First-principles data

At the RPBE level, a normal Si-Si bond near the interface between SiO2 and Si0.5Ge0.5(001) strained to the Si lattice constant (1.6 Å into the Si0.5Ge0.5 from interface 1, total charge 0, reaction: Si-Si + HF → Si-F + H-Si) (remark: one path at one site in one model; the products have a lower arrangement; not checked against measurements) shows a reverse reaction barrier of 1.40 eV and a reaction energy, ΔE of 0.45 eV.